Simulation summary

At the transition-state theory on optB88-vdW//r²SCAN+rVV10 level, the reaction C4H7O2* + H2O → nPrCOOH + OH* at a full inhibitor layer of butanoic acid (bound by nPrCOOH + OH* → C4H7O2* + H2O; 5.0 per nm²) on OH-terminated amorphous HfO2 (6.7 OH nm⁻²) (1.19 nm² surface unit cell, gas-phase pressure of 10 Pa) (remark: r2SCAN+rVV10 missed its lab check on layers' densities and losses; an upper limit; one patch of a glass that a learned potential made; the adsorbed product is no minimum; the loss may only thin the layer; the products lie above the transition state; the saddle covers only an earlier part of the step; the saddle may be that of another motion; the top comes before the co-reactant splits; with estimated vibrations) shows a log10 of the net rate per site in s⁻¹ at 150 °C, ignoring competing reactions of -8.7, a log10 of the net rate per site in s⁻¹ at 250 °C, ignoring competing reactions of -5.7, a log10 of the net rate per site in s⁻¹ at 350 °C, ignoring competing reactions of -3.7 and a log10 of the net rate per site in s⁻¹ at 450 °C, ignoring competing reactions of -2.3.